Computed values

With r2SCANh, we obtain for Ba1 Cd1 O4 (#88) (remark: without LO-TO splitting) a highest optical phonon frequency at Γ of 785 cm⁻¹.
With r²SCAN, we obtain for the Ga1 Hg2 Mg5(112) surface (#140) an electron work function of 3.84 eV.